We ran ωB97X-D3(BJ) on gaseous RuH(MeCp) and found that its μ is 2.43 D.